Calculated properties

r2SCAN gives CoRuTe4 in P21/c (NM calculation) a heat of formation of -0.21 eV atom⁻¹.
r2SCAN+rVV10 gives Ni22Ge7S4 in Amm2 a heat of formation of -0.28 eV atom⁻¹.
r2SCAN predicts that GeSi in P3112 has a heat of formation of 0.07 eV atom⁻¹.
r2SCAN+rVV10 predicts that RbTaNb2O8 in P2/c has a heat of formation of -2.90 eV atom⁻¹.
r2SCANh predicts that Ag2Te4O11 in P-1 has a heat of formation of -0.87 eV atom⁻¹.
HSE06 gives B2SeS in P21/m a heat of formation of -0.34 eV atom⁻¹.
r2SCAN gives Zr5Ge3O16 in I-4 a heat of formation of -3.02 eV atom⁻¹.
r2SCAN gives Lu12AlZr10O38(PO4) in Cm a heat of formation of -3.61 eV atom⁻¹.